First-principles data

- tetragonal Y₅SnTe₄ in I4/m, no. 87: r2SCAN+rVV10 average volume per atom 29 Å^3/atom
- cubic triiron silicide in Fm3̄m, no. 225: r2SCAN maximum local magnetic moment 2.65 μ_B, saturation magnetic polarisation Js 1.72 T, absolute DOS spin polarization at EF 40 %, ferromagnetic stabilization energy relative to the lowest competing magnetic order 80 meV per magnetic atom; vs experiment: ordered moment = 2.15 μB (Cu2MnAl type, for Fe, Fe II site), saturation magnetisation = 1.24 T
- perovskite YVO₃ in Pnma, no. 62: r2SCAN+U shear modulus 94 GPa, Young's modulus E 243 GPa
- orthorhombic NaPuO₃ in Pnma, no. 62: r2SCAN average volume per atom 14 Å^3/atom
- orthorhombic K₂NiTe₂ in Immm, no. 71: the study of doping limits (r2SCAN+rVV10, against HSE06's band edges) EF − EV at the p-type doping limit -0.83 eV, n-type doping limit below the conduction band minimum 0.33 eV
- monoclinic Ba₂Ca₁₃Pt₆In₃ in C2/m, no. 12: r2SCAN formation energy -0.8 eV atom⁻¹
- hexagonal LiNiSn in P6₃/mmc, no. 194, (101̄2)-oriented surface: learned potential, on a structure that it relaxed and DFT didn't MLIP adsorption energy of H (MLIP-relaxed structure, no DFT relaxation) -0.36 eV
- TiV2MoO10 in P21, element: Li: r2SCANh mean binding energy of lithium atoms in the host's interstices 2.80 eV, V_avg for Li intercalation 2.80 V, volume increase of the Li-filled structure relative to the unfilled host -3.8 %, number of Li atoms inserted per formula unit 1, computed Eg after Li filling 1.36 eV
- PtIn in P213: r2SCAN density 14.32 g cm⁻³, formation energy with respect to competing phases 98 meV/atom, cohesive energy Ec 4.57 eV atom⁻¹, electronic density of states at the Fermi level N(EF) 0.28 per eV per atom
- monoclinic potassium sesquioxide in C2, no. 5: r2SCAN (remark: the magnetic order is undecided) net spin moment 0.0 μ_B/atom
- triclinic Sr₁₅LaAcHf₁₅O₄₈ in P1, no. 1: r2SCAN0 average volume per atom 14 Å^3/atom
- pyrochlore La2Hf2O7 in Fd-3m, (211) surface: r2SCAN surface formation energy 1.9 J/m2
- monoclinic LiSr₂Mg₂AlN₄ in P2₁/c, no. 14: r2SCAN net spin moment 0.0 μ_B/atom
- monoclinic AcWO₄Cl in P2₁/c, no. 14, (100)-oriented surface: r2SCAN IP 8.5 eV
- trigonal GdIn₁₃Se₂₁ in P3, no. 143, (0001)-oriented surface: r2SCAN+rVV10 surface formation energy 0.1 J/m2
- trigonal CaSnF₆ in P3̄1c, no. 163: r2SCAN, averaged at 300 K, over all directions avg. mh* 33.46 m_0
- STAS (Sr₃Al₃TaSi₂O₁₄): r2SCAN formation energy -3.3 eV atom⁻¹
- triclinic CaYAlTiO₆ in P1̄, no. 2, Cuᵢ: the study of a defect (r2SCAN, against HSE06's band edges) E_f(defect) at EF = (EV + EC)/2 for the most favorable chemical potentials 3.64 eV, formation energy of interstitial Cu at mid-gap, referenced to elemental Cu 3.64 eV
- SrSiO2(OH)2 in Fdd2: HSE06 smallest vertical energy difference, up to 5 eV, between the electron band and the next band near the conduction band edge in HSE06 1.39 eV
- orthorhombic AlTiVO₄ in Imma, no. 74: r2SCAN maximum local magnetic moment 1.98 μ_B, saturation magnetic polarisation Js 0.00 T, ferromagnetic stabilization energy relative to the lowest competing magnetic order -72 meV per magnetic atom
- tetragonal zirconium sesquioxide in P4̄m2, no. 115, (111)-oriented surface: r2SCAN surface formation energy 1.9 J/m2
- monoclinic Ra₂GeO₄ in C2/m, no. 12: r2SCAN ⟨γ⟩_Wulff 0.52 J/m2, relative area of the most exposed facet family in the Wulff construction 33 %, equilibrium morphology flatness 1.15, elongation of the Wulff shape 1.41, sphericity of the Wulff shape 0.87, nanoparticle formation energy (size 5 nm) -2.497 eV atom⁻¹
- orthorhombic chromium(III) borate in Pnma, no. 62: r2SCAN+U maximum local magnetic moment 2.43 μ_B, saturation magnetic polarisation Js 0.00 T, ferromagnetic stabilization energy relative to the lowest competing magnetic order -1 meV per magnetic atom
- xifengite (Fe₅Si₃): r2SCAN maximum local magnetic moment 2.46 μ_B, saturation magnetic polarisation Js 0.00 T, absolute DOS spin polarization at EF 0.00 %, ferromagnetic stabilization energy relative to the lowest competing magnetic order -11 meV per magnetic atom; vs experiment: ordered moment = 1.05 μB (D8_8 (Mn5Si3 type), for Fe, 0 K, 4d site), saturation magnetisation = 0.75 T
- orthorhombic MgAl₂GeAs₄ in Pmn2₁, no. 31, (010)-oriented surface: r2SCAN+rVV10 IP 5.5 eV
- trigonal Bi₃SBr₇ in P3m1, no. 156: r2SCAN+D4 shear modulus 8 GPa, Young's modulus E 20 GPa
- Lu2Hf3N6 in C2/m: PBEsol formation energy -1.8 eV atom⁻¹
- tetragonal Ta₂WSi in P4₂/nbc, no. 133: r2SCAN bulk elastic modulus 244 GPa
- triclinic Sn₇Nb₁₂O₄₄ in P1̄, no. 2, (001)-oriented surface: r2SCAN surface formation energy 1.2 J/m2
- monoclinic ordered KHf₀.₇₅Ti₂.₂₅N₄ in Pm, no. 6, (001)-oriented surface: r2SCAN surface formation energy 0.4 J/m2
- triclinic Rb₆CuZnNb₃Te₁₂ in P1̄, no. 2: r2SCAN+rVV10 density 4.63 g cm⁻³, formation energy with respect to competing phases 37 meV/atom, cohesive energy Ec 3.45 eV atom⁻¹
- α-calcium pentafluoroaluminate: r2SCAN net spin moment 0.0 μ_B/atom